First-principles data

Within TASK, ordered Ti4FeZn0.5Cd0.5 (I4/mmm) ([001] axis strained by +1.5%, remaining dimensions unchanged) is found to have a calculated bandgap of 0.00 eV.
Ba2FN2 (C2/c) was studied in DFT (PBEsol), where its atomic volume equals 19.1 Å³ per atom.
Within DFT (PBEsol), Ru2Si4TiV (P4/mmm) (at the lattice parameters of TiVNi2Si4) is found to have a D(E) averaged from about 0.2 eV below to about 0.2 eV above EF of 0.719 states/eV per atom, a spin polarization near EF of 8.29 % and a largest on-site spin moment of 0.520 μ_B.
Within DFT (r2SCAN), LaSi2SrZn2 (C2/m) is found to have a D(E) averaged from about 0.4 eV below to about 0.4 eV above EF of 0.353 states/eV per atom and a maximum phonon frequency at Γ (simulation cell) of 316.2 cm-1.
GaMo6Si (Pm-3) was studied in DFT (PBEsol), where its atomic volume equals 14.6 Å³ per atom.
AgH6MgRh (F-43m) was studied in AM05, where its static k value equals 16.7.
ordered Cd0.25Hg0.5Zn0.25S (I-42m) was studied in WC (remark: doubtful: it includes the strain energy of another functional's geometry), where its formation energy from the elements equals -0.46 eV atom⁻¹.
Within DFT (r2SCAN), CoIrNb (P6_3/mmc) (pressurized to 4 GPa) is found to have a volume strain εV of -1.362 %.
Within HSE06+D3(BJ), 1T-niobium ditelluride (under uniaxial strain of +1.5% in the [11-20] direction) is found to have a lowest zone-centre optic mode frequency (negative when imaginary) of 122.2 cm-1.
Within HLE17, GaGeSbSe4 (R3m) is found to have a D(E) averaged from about 0.2 eV below to about 0.2 eV above EF of 0.088 states/eV per atom.
Ba2AgN (R3m) was studied in SOGGA11-X, where its calculated bandgap equals 2.20 eV.
Within DFT (PBEsol), Ru2TaV (P4/mmm) is found to have a C13 of 240.2 GPa, a C33 of 315.9 GPa, a C44 of 84.96 GPa, a Poisson's ratio (Voigt–Reuss–Hill average) of 0.374, a polycrystalline longitudinal elastic wave velocity vl of 5.435 km/s and a polycrystalline transverse sound velocity of 2.441 km/s.
ordered Hf0.5Ti0.5SiO4 (I-4m2) was studied in PET-OMAD-S (machine-learned potential), where its atomic volume equals 10.2 Å³ per atom.
Within rVV10, ordered Sr0.5Ca0.5I2 (P2/m) (+1% equibiaxial strain in (100)) is found to have a lowest zone-centre optic mode frequency (negative when imaginary) of 36.79 cm-1.
CdCl6Si (R-3) was studied in DFT (r2SCAN), where its calculated bandgap equals 2.85 eV.
As4Ba3Cu2Mg2 (P-3m1) was studied in DFT (r2SCAN), where its electron effective mass m* equals 0.66 m_e.